DFT results

rev-vdW-DF2 gives the surface reaction CFC(O)O_ads → CC(O)O_ads + F_ads on single-crystal Ru(0001) a C-F distance in the transition state (breaking bond) of 1.88 Å, a magnitude of the transition state's imaginary frequency (rigid slab) of 325 cm-1, a net Bader charge on the adsorbate in the transition state of -1.25 e and a zero-point correction to the forward barrier of -0.05 eV. rev-vdW-DF2 gives the reaction CF3C(O)2CHC(CF3)O* → CF2C(O)CHC(CF3)(O)O* + F* on Cu(111) a C-F distance in the transition state (breaking bond) of 2.25 Å, a magnitude of the transition state's imaginary frequency (rigid slab) of 90 cm-1, a net Bader charge on the adsorbate in the transition state of -2.03 e and a zero-point correction to the forward barrier of -0.07 eV.